Simulation summary

Task: estimate the DFT (PBE) result for a 2D sheet of MoS10Ta4 (+1.6% biaxial strain in its plane).
Answer: vacuum work function 5.9 eV